Calculated properties

Sr₅Sb₃F (space group I4/mcm) by r2SCAN + SOC (remark: The undoped crystal's own electrons and holes change the coefficient by 10 μV/K or more up to 10¹⁸ per cm³ at 900 K, and the second set's often at heavier doping and lower temperature too. Those values hang on the gap, and on giving electrons and holes the same relaxation time. r2SCAN usually makes a gap too narrow. HSE06 gives these bands a gap of 0.99 eV) => undoped Seebeck coefficient (a, 600 K) 177 μV/K, undoped Seebeck coefficient (a, 900 K) 98 μV/K, undoped Seebeck coefficient (c, 600 K) -520 μV/K, undoped Seebeck coefficient (c, 900 K) -425 μV/K